We ran HSE06 on r²SCAN+rVV10 geometries on AbBcA BaCcB-stacked bilayer In2S3 (α-In2Se3 structure) with the tetrahedral sides facing outward (vertical pressure P_z = 1 GPa, site labels in bottom-up order, uppercase anions) (remark: not checked against measurements; a layer's own planes slip at some shifts, so it may keep its form only by symmetry) and found that its average electrostatic potential at the top-layer atoms relative to the bottom-layer atoms is -9.8 mV.
We ran hybrid DFT (HSE06) on La replacing Ba in rhombohedral barium titanate in R3m (remark: not converged with the cell's size; less sure for a partly filled d or f shell; the host's gap is unsure; this method missed its lab check) and found that its (+/0) CTL above the VBM is 3.67 eV and its (+/0) CTL below the CBM is 0.49 eV.
We ran DD-RSH-CAM on a Ni interstitial in zinc orthostannate (Zn2SnO4) in P4122 (remark: this charge state isn't settled) and found that its nearest-neighbour Ni–O distance, charge state +4 is 2.00 Å and its nearest-neighbour Ni–O distance, charge state +2 is 2.05 Å.
When the surface reaction HCOOH* → HCOO* + H* over Ru(0001) at a chd coverage of 1.9 per nm² (1.59 nm² cell, chd: 1,3-cyclohexadiene) is calculated with harmonic transition-state theory on optB88-vdW//rev-vdW-DF2 (remark: the same calculation in rev-vdW-DF2 missed its lab check on clean surfaces' barriers), the base-10 logarithm of the forward reaction rate constant in s⁻¹ at 200 °C is 12.5, the base-10 logarithm of the forward reaction rate constant in s⁻¹ at 300 °C is 12.6, the base-10 logarithm of the forward reaction rate constant in s⁻¹ at 400 °C is 12.8 and the log10 of the backward rate constant in site⁻¹ s⁻¹ at 300 °C and unit coverages is 3.2.
We ran DFT (r2SCAN) on a complex of one oxygen vacancy and 2 hydrogen atoms near the interface of amorphous Al2O3 with the β-Ga2O3(-201) substrate (a-Al2O3 side of interface 2, d = 0.7 Å) (remark: one site in one model; a lower structure may be missing; not checked against measurements) and found that its energy released on binding 2 free H atoms at constant charge +2 is 4.80 eV.
When an added Si atom in titanium diboride (TiB2) in P6/mmm (on a B site, having kicked out the B atom) is calculated with DFT (r2SCAN), the net Bader charge of silicon is 1.53 e, the Si magnetic moment is 0 μ_B, the defect relaxation volume is 18.2 Å³, the shortest silicon-boron distance is 1.90 Å and the shortest silicon-titanium distance is 2.42 Å.
When the gas-phase dissociative ionization e⁻ + NiMe2(tmeda) → NiMe(tmeda) + CH3⁺ + 2 e⁻ (tmeda: tetramethylethylenediamine) is calculated with r²SCAN-D4//ωB97X-D3(BJ) (remark: not checked against measurements), the thermochemical threshold at 0 K is 12.25 eV.
We ran ωB97M-V/C-PCM//B3LYP-D4 on Si–N bond cleavage in SiF3-NHSi(OH)3 (silicon nitride cluster model) via acid hydrolysis with aqueous H3O⁺ (1 M etchant, 3 more waters treated explicitly, associative channel) (remark: this method missed its lab check; ωB97M-V's Si-N barriers are far below those from measured etch rates) and found that its Gibbs free energy barrier at 25 °C (largest rise from the reactants or any preceding minimum) is 75.1 kJ/mol and its log10 of the pseudo-first-order Eyring rate constant per bond in s⁻¹ at 25 °C and 1 mol/L etchant is -0.4.
When S trapped at a vacancy of Ta in TaC in Fm-3m (S next to 5 Ta and 6 C, host C displaced off the lattice sites) is calculated with PBEsol on rescaled r²SCAN geometries (remark: not checked against measurements; the small cell strains the interstitial, raising its energy), the E_b of interstitial S to the vacancy (no ZPE, E_b > 0 for attraction) is 5.07 eV and the E_b(S–vacancy) for interstitial S (positive = bound, incl. r²SCAN ZPE) is 5.07 eV.
When gaseous TaF4(OH) (name: tetrafluoro(hydroxo)tantalum) is calculated with binary-encounter-Bethe (BEB) theory on G0W0 levels//ωB97X-D3(BJ) (remark: not checked against measurements), the σ_ion (total, electron impact, 15 eV) is 0.0811 Å², the σ_ion (total, electron impact, 20 eV) is 1.59 Å², the σ_ion (total, electron impact, 30 eV) is 4.74 Å², the σ_ion (total, electron impact, 50 eV) is 8.08 Å², the σ_ion (total, electron impact, 70 eV) is 9.56 Å² and the σ_ion (total, electron impact, 100 eV) is 10.3 Å².
We ran DD-r²SCAN on Tc replacing Zn in zincite (zinc oxide) (total spin moment of 2 μB in the +3 charge state and 1 μB in the +2 charge state) (remark: the spin is unsure) and found that its (3+/2+) CTL above the VBM is 1.74 eV and its (3+/2+) CTL below the CBM is 1.61 eV.
When an In atom (with a share of the trapped electrons; neighbours O at 2.08, 2.18, 2.24 and 2.50 Å; nearest metal In at 2.88 Å; 1.33 Å from the defect) at an O vacancy (charge 0; the missing O was bonded to 3 In; nearest metals In at 1.3 Å, In at 1.7 Å, In at 3.4 Å, Zn at 3.5 Å and In at 3.5 Å) in amorphous In-Zn oxide (In:Zn = 2:1) is calculated with HSE06 on r²SCAN geometries (remark: such values missed their lab check, which had only other elements; a learned potential made the glass; the structure isn't a minimum in HSE06; it may ionize in a larger cell; includes a lasting rearrangement of the glass), the ¹¹⁵In quadrupole coupling C_Q (eQV_zz/h) is -273 MHz and the quadrupolar asymmetry parameter η_Q is 0.33.